Crystal & Space group & Case & Functional & Result \\
\hline
Sb₈Se₃ & C2/m & neutral Sb vacancy (site 3 of 4), simulation box of 44 atoms & BEEF-vdW & density of states within about 0.4 eV of the Fermi level 0.235 states/eV per atom \\
Mg4Pd5Cu & P4/mmm & Ag substituting for Pd (next to 4 Cu, 4 Mg and 6 Pd), 1 in 20 & r²SCAN & density of states within about 0.4 eV of the Fermi level 0.292 states/eV per atom \\
Ti5Si3 & P63/mcm & Hf substituting for Ti (8-fold site), 1 in 30 & HSE & density of states within about 0.4 eV of the Fermi level 0.416 states/eV per atom \\
Sc₂Ni₃SnGe (scandium nickel tin germanide) & Pm & - & GGA-PBEsol & density of states within about 0.4 eV of the Fermi level 0.642 states/eV per atom; energy of mixing from Sc2Ni3Sn2 and Sc2Ni3Ge2 in the R3m structure 11.15 meV/atom \\
Y₄Ir₇Ge₆ (yttrium iridium germanide) & Im3̄m & neutral Ge vacancy, simulation box of 34 atoms & HISS & density of states within about 0.4 eV of the Fermi level 0.353 states/eV per atom \\
Fe5Co2Ni5 & C2/m & - & GGA-PBEsol & density of states within about 0.4 eV of the Fermi level 0.980 states/eV per atom; spin polarisation near the Fermi level -43.53 %; largest spin moment on one atom 2.664 μB \\
intermetallic In₂Au₂Sn & P3̄m1 & Ga dopant on an Au site, 1/12 substitution & r²SCAN & density of states within about 0.4 eV of the Fermi level 0.398 states/eV per atom \\
MoSi2-type Ti2Pd & I4/mmm & - & vdW-DF2 & density of states within about 0.4 eV of the Fermi level 0.825 states/eV per atom \\
CuPS & Pnma & - & DFT-LDA & density of states within about 0.4 eV of the Fermi level 0.113 states/eV per atom \\
intermetallic LaNi₄Cu & P6̄m2 & neutral Cu vacancy, simulation box of 36 atoms & r²SCAN & density of states within about 0.4 eV of the Fermi level 0.789 states/eV per atom; spin polarisation near the Fermi level -45.24 %; largest spin moment on one atom 0.369 μB \\
L12 Pt3In & Pm-3m & Ir substituting for Pt, 1 in 24 & r2SCAN+SOC & density of states within about 0.4 eV of the Fermi level 0.673 states/eV per atom \\
Hf2Ni9Al & P4/mmm & - & GGA-PBEsol & density of states within about 0.4 eV of the Fermi level 0.715 states/eV per atom \\